Within r2SCAN+rVV10, a single tantalum atom on the (0001) face of ruthenium (remark: this method missed its lab check on metal adatoms) is found to have an adsorption energy from the free atom (negative if bound) of -8.049 eV.

Within r2SCAN+rVV10, the reaction Si-O + H2O → Si-OH + H-O of one molecule with one Si-O bond in Si28B6P4O75 model of BPSG with three B and two P for every 14 Si (at the bond with the lowest transition state found) (remark: barely checked against measurements; the glass is a bond-switching model; probably about 0.2 eV too low, to judge by coupled cluster on molecules; the molecule may have easier ways to react) is found to have an activation barrier (from the molecule's lowest state beside the bond) of 1.30 eV.

the surface reaction TiBr* → Ti* + Br* on the N/Ti-terminated TiN(100) surface was studied in RPBE//rev-vdW-DF2 (remark: the top lies below the separated reactants or products), where its activation barrier from the adsorbed reactant equals 0.98 eV.

Within GGA-PBEsol, Zn(Al) in cubic AlP (charge -1) is found to have a distance from Zn to P (the 4 nearest P) of 2.36 Å and a stretching force constant between Zn and P (the 4 nearest P) of 4.6 eV/Å².

A Zn atom (neighbours O at 1.92, 1.95 and 1.98 Å; H at 1.63 Å; nearest metal Zn at 2.82 Å; 1.63 Å from the defect) at an O vacancy holding two H (charge +1; as two H on metals; the missing O was bonded to 1 In and 3 Zn; nearest metals Zn at 1.9 Å, Zn at 2.1 Å, Zn at 2.2 Å, In at 2.4 Å and Zn at 3.0 Å) in amorphous In-Zn oxide (In:Zn = 1:3) was studied in HSE06 on r2SCAN geometries (remark: a learned potential made the glass; the structure isn't a minimum in HSE06; the isotropic part lacks core polarization; this form is never the stable one in HSE06), where its isotropic ⁶⁷Zn hyperfine coupling equals 32.1 MHz, its principal ⁶⁷Zn hyperfine value (smallest in size) equals 24.9 MHz, its principal ⁶⁷Zn hyperfine value (middle in size) equals 27.8 MHz and its principal ⁶⁷Zn hyperfine value (largest in size) equals 43.6 MHz.

An O atom (bonded to 3 Ga; 3.59 Å from the defect) at interstitial H (charge -1; as H on metal; nearest metals Ga at 1.6 Å, Ga at 1.7 Å, Ga at 2.5 Å, Ga at 2.6 Å and Ga at 3.2 Å) in am-Ga2O3 was studied in HSE06 on r2SCAN geometries (remark: such values missed their lab check; a learned potential made the glass; usually not the lowest form at this charge), where its quadrupole coupling C_Q of ¹⁷O equals 5.21 MHz.

Within harmonic transition-state theory on rev-vdW-DF2, SiBrCl3* → SiBrCl2* + Cl* on the Si-terminated Mo3Si(110) surface (remark: this method missed its lab check on barriers; an adsorbed state has a lower form, perhaps behind a barrier; DFT didn't follow the whole path) is found to have a log10 of the forward rate constant in s⁻¹ (200 °C) of 10.6, a log10 of the forward rate constant in s⁻¹ (300 °C) of 10.9 and a log10 of the forward rate constant in s⁻¹ (400 °C) of 11.1.

A V(Al)-V(O) pair in theta-Al2O3 [C2/m] (charge -2, spin 1/2, on the Al site with 4 O at a mean 1.77 Å and the O site with 3 Al at a mean 1.83 Å, about Cs symmetry) was studied in PBEsol on HSE06 geometries, where its net spin on all the Al atoms equals 0.63 electrons and its net spin on all the O atoms equals 0.37 electrons.

The reaction F* + HfCl4 → Cl* + HfFCl3 on F/NH-terminated amorphous Si3N4 (4.3 F nm⁻², 4.3 NH nm⁻²) (1.16 nm² cell, gas at 10 Pa) was studied in transition-state theory on optB88-vdW//r2SCAN+rVV10 (remark: r2SCAN+rVV10 missed its lab check on sticking probabilities; its edge-sharing tetrahedra may be unusually reactive; one patch of a glass that a learned potential made; the slab has a lower form), where its log10 of the net rate per site in s⁻¹, ignoring competing reactions (150 °C) equals -3.5, its log10 of the net rate per site in s⁻¹, ignoring competing reactions (250 °C) equals -3.0, its log10 of the net rate per site in s⁻¹, ignoring competing reactions (350 °C) equals -2.6 and its log10 of the net rate per site in s⁻¹, ignoring competing reactions (450 °C) equals -2.4.

Within r2SCAN on r2SCAN+rVV10 geometries, a C atom (bonded to H and 2 C, and to 2 Ru and Al of the surface; one of 3 alike) of intact adsorbed NiCp2 on clean (110) surface of RuAl (coverage 1.00 per nm²) (remark: partly dissociated, with a bond stretched by over 18%) is found to have a Bader charge of C (ground state) of -0.40 e, a Bader charge of C (with the core hole, counting its charge) of -1.20 e, an adsorbate's gain of Bader electrons with the core hole (which overstates the charge transfer) of 0.79 and a range of the initial-state C 1s shifts over the like atoms (highest less lowest) of 0.09 eV.

an O vacancy near the interface of amorphous HfO2 on amorphous SiO2 (model 2) (1.2 Å into the amorphous SiO2 from interface 1, total charge 0, reaction: Si-Si + a free H atom → Si• + H-Si, or a bridge of H) was studied in r2SCAN meta-GGA (remark: one path at one site in one model; not checked against measurements), where its forward barrier equals 0.05 eV, its reverse barrier equals 0.72 eV and its reaction energy (final less initial state) equals -0.67 eV.

Ag at the fcc Ir Σ5 (210)[001] symmetric tilt GB (one solute atom per 0.83 nm²) was studied in r2SCAN meta-GGA (remark: only its sign was checked against measurements; the fracture surfaces are metastable), where its Rice-Wang change in the work of separation per solute atom (negative if embrittling) (solute at its most stable site on either fracture surface) equals -1.39 eV and its change in the work of separation per area (solute at its most stable site on either fracture surface) equals -0.27 J/m².